Calculated properties

We ran HSE06 on InGeTe3 in P21/m, no. 11 and found that its theoretical energy gap is 0.00 eV.